Simulation summary

CrTi15N8 [#44] / DFT-r2SCAN / mean atomic volume: 12.2 Å^3/atom
La2Ag2Zn15 [#166] / DFT-r2SCAN / calculated bandgap energy: 0.00 eV
scheelite-type HfGeO4 / DFT-r2SCAN / maximum eigenvalue of the hole effective-mass tensor: 29.14 m0 / vertical energy spacing from the valence band edge to the next band below: 0.00 eV / minimum energy spacing between the highest and second-highest valence bands near the band edge: 0.00 eV / energy separation between the VBM and the opposite-spin valence band edge: 0.00 eV
Gd5Te7 [#12] / DFT-r2SCAN (remark: the magnetic order is undecided) / largest site-resolved magnetic moment: 7.06 μB / saturation magnetization: 0.21 T / magnitude of the spin polarization at the Fermi level: 4 % / energetic preference for ferromagnetism over the lowest-lying alternative ordering: -8 meV per magnetic atom
Li3Au [#225] / r²SCAN+rVV10 (remark: with most of the surface rearranged) / elongation of the Wulff shape: 1 / equilibrium crystal shape (ECS) flatness: 1 / mean specific surface energy of the Wulff polyhedron: 0.759 J/m² / energy of formation for a particle 5 nanometres in size: -0.265 eV per atom / sphericity of the equilibrium crystal shape: 0.98
Zr5Ge2As2 [Cmce], (100) surface / BEEF-vdW, on RPBE's structures / H adsorption energy (BEEF-vdW): -0.70 eV
RhBi2 [#2] / r²SCAN+rVV10 / net magnetic moment μ: 0.00 μB per atom
LiWO3 [R3c], (01-12) surface / DFT-r2SCAN / surface energy γ: 1.20 J/m²